Simulation summary

RbBeNbO4 (space group P31c, trigonal)
functional: r2SCAN
bulk modulus: 40 GPa

HfRuRh2In2 (space group P4/nmm, tetragonal)
functional: r2SCAN
bulk modulus: 188 GPa

Ta3WC3 (space group R3m)
functional: r2SCAN
bulk modulus: 314 GPa

Cr5B6 (space group Cmmm, orthorhombic)
functional: r2SCAN
bulk modulus: 284 GPa